{"compound": "TMS-functionalized α-cristobalite SiO2(101) with 2.4 O-TMS and 2.4 OH per nm²", "system": "O atom (in a molecule with no bond to the surface; bonded to H and C; accepting an H bond from O, donating an H bond to O) of intact adsorbed EtOH, adsorbed at an areal density of 0.61/nm²", "method": "HSE06 ΔSCF on r2SCAN+rVV10 geometries", "remark": "its lab check passed, but had no case like this; one of several forms of this termination", "core-level O 1s binding energy (from the vacuum level of the adsorbate-free surface, calibrated to one measured line) [eV]": 537.52, "core-level O 1s binding-energy shift (relative to the substrate's own line) [eV]": 0.30}